DFT results

Sn7GeO16 (Immm), holes by HSE06+SOC → Seebeck coefficient at 900 K (doping 1e+18 per cm³) 688 μV/K, Seebeck coefficient at 900 K (doping 1e+19 per cm³) 490 μV/K, Seebeck coefficient at 900 K (doping 1e+20 per cm³) 294 μV/K, Seebeck coefficient at 900 K (doping 1e+21 per cm³) 112 μV/K
hexagonal potassium molybdenum sulfide (KMo₃S₃) (P6₃/m, hexagonal), CB electrons by r2SCAN+SOC (remark: The undoped crystal's own electrons and holes change the coefficient by 10 μV/K or more up to 10²⁰ per cm³ at 300 K, up to 10²⁰ at 600 K and up to 10²⁰ at 900 K, and the second set's often at heavier doping and lower temperature too. Those values hang on the overlap, and on giving electrons and holes the same relaxation time. r2SCAN can close a real gap. HSE06 gives these bands no gap) → Seebeck coefficient at 900 K (doping 1e+18 per cm³) -3 μV/K, Seebeck coefficient at 900 K (doping 1e+19 per cm³) -3 μV/K, Seebeck coefficient at 900 K (doping 1e+20 per cm³) -2 μV/K, Seebeck coefficient at 900 K (doping 1e+21 per cm³) -16 μV/K